Computed values

Compound & Symmetry & Case & Method & Remark & S at carrier concentration 1e+18 cm⁻³ and T = 300 K [μV/K] & S at carrier concentration 1e+19 cm⁻³ and T = 300 K [μV/K] & S at carrier concentration 1e+20 cm⁻³ and T = 300 K [μV/K] & S at carrier concentration 1e+21 cm⁻³ and T = 300 K [μV/K] \\
\hline
As4 Hf3 Pd4 & Pm, monoclinic & p-type transport & HSE06 with spin–orbit coupling & - & -13 & -12 & -7 & 20 \\
B2 Hf1 O5 & P2$_1$/c, monoclinic & p-type transport & HSE06 with spin–orbit coupling & - & 725 & 527 & 332 & 157 \\
Sn2GeF8 & C2/m & holes & r2SCAN with spin–orbit coupling & - & 738 & 540 & 343 & 152 \\
In1 Sb2 Se1 & C2/m, monoclinic & p-type transport & HSE06 with spin–orbit coupling & - & 321 & 247 & 82 & 17 \\
pyrite-type PtSb2 & Pa-3 & electrons & r2SCAN with spin–orbit coupling & The undoped crystal's own electrons and holes change the coefficient by 10 μV/K or more up to 10¹⁹ per cm³ at 300 K, up to 10²⁰ at 600 K and up to 10²⁰ at 900 K, and the second set's often at heavier doping and lower temperature too. Those values, of which some even have their sign reversed, hang on the gap, and on giving electrons and holes the same relaxation time. HSE06 gives these bands a gap of 0.11 eV & 40 & -53 & -113 & -41 \\
Ba2 Ca1 O6 Pd3 & Fmmm, orthorhombic & p-type transport & HSE06 with spin–orbit coupling & - & 695 & 496 & 300 & 108 \\
zinc-blende BP & - & p-type transport & HSE06 with spin–orbit coupling & - & 510 & 315 & 141 & 37 \\
S2 Zr1 & R$\bar{3}$m, rhombohedral & p-type transport & HSE06 with spin–orbit coupling & - & 602 & 403 & 206 & 54 \\
Br6 Ca1 Th1 & Pmma, orthorhombic & electron carriers & r2SCAN with spin–orbit coupling & The electrons are so heavy that they may hop rather than move in bands, which the calculation assumes & -756 & -557 & -359 & -159 \\
6H-Ba$_3$SrTa$_2$O$_9$ & - & p-type transport & HSE06 with spin–orbit coupling & The holes are so heavy that they may hop rather than move in bands, which the calculation assumes & 801 & 602 & 403 & 200 \\
C$_{12}$H$_6$N$_4$O$_2$Zn & Pc, monoclinic & p-type transport & r2SCAN with spin–orbit coupling & - & 593 & 394 & 200 & 43 \\
tetragonal scheelite BiVO$_4$ & - & electron carriers & r2SCAN with spin–orbit coupling & - & -679 & -480 & -284 & -101 \\
F1 O7 Ta3 & Cmmm, orthorhombic & p-type transport & r2SCAN with spin–orbit coupling & - & 693 & 495 & 299 & 114 \\
LiN$_3$·H$_2$O & P6$_3$/mcm, hexagonal & p-type transport & HSE06 with spin–orbit coupling & - & 591 & 394 & 202 & 49 \\
Ag8 Se1 Te3 & P1, triclinic & p-type transport & r2SCAN with spin–orbit coupling & The undoped crystal's own electrons and holes change the coefficient by 10 μV/K or more up to 10¹⁹ per cm³ at 600 K and up to 10²⁰ at 900 K, and the second set's often at heavier doping and lower temperature too. Those values, of which some even have their sign reversed, hang on the gap, and on giving electrons and holes the same relaxation time. r2SCAN usually makes a gap too narrow. HSE06 gives these bands a gap of 0.56 eV & 555 & 367 & 177 & 35 \\
B2 O6 Sr1 Zr1 & R$\bar{3}$, rhombohedral & p-type transport & HSE06 with spin–orbit coupling & - & 698 & 500 & 306 & 136 \\
ilmenite MgSnO$_3$ & - & p-type transport & r2SCAN with spin–orbit coupling & - & 758 & 559 & 363 & 179 \\
Ca4 P2 Te1 & I$\bar{4}$2d, tetragonal & electron carriers & HSE06 with spin–orbit coupling & - & -676 & -477 & -282 & -111 \\
Ag2 O6 Te1 Zr1 & R$\bar{3}$, rhombohedral & electron carriers & r2SCAN with spin–orbit coupling & - & -370 & -190 & -108 & -39 \\
F8 Mg1 Zn3 & Cm, monoclinic & p-type transport & r2SCAN with spin–orbit coupling & - & 706 & 508 & 309 & 114 \\
double perovskite LiLa$_2$TaO$_6$ & - & p-type transport & HSE06 with spin–orbit coupling & - & 778 & 579 & 381 & 185 \\
Ag1 Ge1 In1 S4 & I$\bar{4}$, tetragonal & p-type transport & HSE06 with spin–orbit coupling & - & 702 & 505 & 315 & 156 \\
Ge1 Pd1 S2 Se1 & C2/m, monoclinic & p-type transport & r2SCAN with spin–orbit coupling & The undoped crystal's own electrons and holes change the coefficient by 10 μV/K or more up to 10¹⁸ per cm³ at 900 K, and the second set's often at heavier doping and lower temperature too. Those values hang on the gap, and on giving electrons and holes the same relaxation time. r2SCAN usually makes a gap too narrow. HSE06 gives these bands a gap of 2.03 eV & 521 & 324 & 141 & 57 \\
Ba2 Se4 Si1 & P2$_1$/m, monoclinic & p-type transport & r2SCAN with spin–orbit coupling & - & 544 & 348 & 170 & 40 \\
As2 S5 & Fdd2, orthorhombic & electron carriers & r2SCAN with spin–orbit coupling & - & -573 & -376 & -189 & -57 \\
As2 Se3 & P$\bar{1}$, triclinic & p-type transport & r2SCAN with spin–orbit coupling & - & 516 & 320 & 136 & 27 \\
Hg$_2$(H$_4$TeO$_6$)(H$_6$TeO$_6$)·2H$_2$O & P$\bar{1}$, triclinic & electron carriers & HSE06 with spin–orbit coupling & - & -583 & -386 & -198 & -47 \\
Ag1 F3 Zn1 & R$\bar{3}$c, rhombohedral & p-type transport & r2SCAN with spin–orbit coupling & The holes are so heavy that they may hop rather than move in bands, which the calculation assumes & 895 & 696 & 498 & 299 \\
Ga5 P3 Se3 & Pmm2, orthorhombic & p-type transport & r2SCAN with spin–orbit coupling & The undoped crystal's own electrons and holes change the coefficient by 10 μV/K or more up to 10¹⁸ per cm³ at 900 K, and the second set's often at heavier doping and lower temperature too. Those values hang on the gap, and on giving electrons and holes the same relaxation time. r2SCAN usually makes a gap too narrow. HSE06 gives these bands a gap of 1.58 eV & 527 & 329 & 136 & 26 \\
Ag1 Ba1 Te3 Y1 & Cmcm, orthorhombic & electron carriers & r2SCAN with spin–orbit coupling & The undoped crystal's own electrons and holes change the coefficient by 10 μV/K or more up to 10¹⁸ per cm³ at 900 K, and the second set's often at heavier doping and lower temperature too. Those values hang on the gap, and on giving electrons and holes the same relaxation time. r2SCAN usually makes a gap too narrow. HSE06 gives these bands a gap of 1.09 eV & -443 & -250 & -91 & -25 \\
BaCa(CO3)2 & P21/m & electrons & HSE06 with spin–orbit coupling & - & -629 & -431 & -238 & -77 \\
O8 Sr1 Ti1 V2 & C2/m, monoclinic & p-type transport & HSE06 with spin–orbit coupling & - & 632 & 434 & 240 & 81 \\